Calculated properties

Si2Zr in Cmcm, #63, lanthanum impurity atoms dissolved, rich limits set by the pure elements or spontaneous vacancies, ignoring other compounds by RPBE on r²SCAN geometries (remark: the same calculation in r2SCAN missed its lab check) → Zr-rich equilibrium activation enthalpy of diffusion via V_Si, with its most stable site as the zero of energy 0.65 eV, equilibrium activation energy for diffusion by the Si vacancy mechanism, relative to its most stable site (Si-rich limit) 3.97 eV
SiTi in Pnma, #62, cadmium impurity atoms dissolved, rich limits set by the pure elements or spontaneous vacancies, ignoring other compounds by RPBE on r²SCAN geometries (remark: the same calculation in r2SCAN missed its lab check; this route is in doubt) → Ti-rich equilibrium activation enthalpy of diffusion via V_Si, with its most stable site as the zero of energy 3.85 eV, equilibrium activation energy for diffusion by the Si vacancy mechanism, relative to its most stable site (Si-rich limit) 5.70 eV
CoSi2 in Fm-3m, #225, bismuth impurity atoms dissolved, rich limits set by the pure elements or spontaneous vacancies, ignoring other compounds by PBEsol on r²SCAN geometries (remark: the same calculation in r2SCAN missed its lab check; this route is in doubt) → Co-rich equilibrium activation enthalpy of diffusion via V_Si, with its most stable site as the zero of energy 2.02 eV, equilibrium activation energy for diffusion by the Si vacancy mechanism, relative to its most stable site (Si-rich limit) 2.89 eV
RuSi in Pm-3m, #221, germanium impurity atoms dissolved, rich limits set by the pure elements or spontaneous vacancies, ignoring other compounds by r²SCAN (remark: this method missed its lab check) → Ru-rich equilibrium activation enthalpy of diffusion via V_Si, with its most stable site as the zero of energy 1.83 eV, equilibrium activation energy for diffusion by the Si vacancy mechanism, relative to its most stable site (Si-rich limit) 2.10 eV